First-principles data

At the r²SCAN level, Si-doped tetragonal ZrO2 (P42/nmc) with 6.25% of the cation sites substituted (film constrained in plane to the (001) net of the polar phase, biaxially strained by -2%, own lowest-energy orientation, alloy modeled by one Zr30Si2O64 SQS) (remark: the same calculation in r2SCAN+rVV10 missed its lab check) shows an energy above the polar Pca2_1 film of -45.7 meV per formula unit. According to r²SCAN+rVV10, Pca2₁ Hf0.5Zr0.5O2 (film constrained in plane to the (001) net of the polar phase, biaxially strained by 0%, own lowest-energy orientation, alloy modeled by one Hf16Zr16O64 SQS) (remark: not checked against measurements) has an energy above the polar Pca2_1 film of 0.0 meV per formula unit. At the DFT-LDA level, orthorhombic antipolar ZrO2 (space group No. 61, Pbca) containing cerium on 6.25% of its cation sites (film constrained in plane to the (111) net of the polar phase, biaxially strained by +2%, own lowest-energy orientation, alloy modeled by one Zr30Ce2O64 SQS) (remark: not checked against measurements) shows an energy above the polar Pca2_1 film of -5.1 meV per formula unit. According to HSE06 on r²SCAN+rVV10 geometries, monoclinic (P21/c) HfO2 with Ca on 3.12% of the cation sites and compensating vacancies on 1.56% of the O sites (clamped to the polar phase's (111) plane at 0% biaxial strain, in its own lowest orientation, one quasi-random Hf31CaO63 cell) (remark: not checked against measurements; the monoclinic phase is strongly distorted) has an energy above the polar Pca2_1 film of 13.2 meV per formula unit.